First-principles data

Crystal  Symmetry  Theory  Result  expt.
NiNbO4  C2/m  r²SCAN+U  E_form -2.09 eV/atom  -
nitronium nitrate (N2O5)  P63/mmc, No. 194  r²SCAN+rVV10  total magnetic moment per atom 0.00 μB/atom  -
LaNa3I6  R3, No. 146  HSE06  computed electronic band gap 4.42 eV  -
KBPO4F  Cc, No. 9  r2SCAN  E_form -2.65 eV/atom  -
Ir2Rh2Ba2B  Imm2, No. 44  r2SCAN  total magnetic moment per atom 0.00 μB/atom  -
Ra2SbI  Fm-3m  HSEsol  computed electronic band gap 1.41 eV  -
half-Heusler CdLiP  F-43m, No. 216  r²SCANh  atomic volume 18.8 Å³ per atom  -
NiPtF6  R-3  PBE  total magnetic moment per atom 0.25 μB/atom  saturation moment per atom = 0.136 μB (LiSbF6 type, 4.2 K, magnetization vs 1/H)
AlYb2Si2  Immm, No. 71  r2SCAN  total magnetic moment per atom 0.00 μB/atom  -
TiBeN2  Pnma, No. 62  r²SCANh  E_form -1.46 eV/atom  -
KMoF4  C2/c  r2SCAN  crystal density 3.70 g/cm3; formation energy with respect to competing phases 38 meV atom⁻¹; cohesive energy (E_coh) 4.44 eV/atom  -
CrPSe3  P21/m, No. 11  r²SCAN+rVV10  E_form -0.45 eV/atom  -